DFT results

r2SCAN+rVV10 predicts that Bi2O5Zr in No. 43 has a net magnetization of 0.00 μB per atom.
r²SCAN gives B12Co2Ti4V in No. 71 a net magnetization of 0.00 μB per atom.
r2SCAN+U+rVV10 predicts that TiW2O7 in Imm2 has a net magnetization of 0.18 μB per atom.
r²SCAN gives BaRh5V3 in No. 2 a net magnetization of 0.01 μB per atom.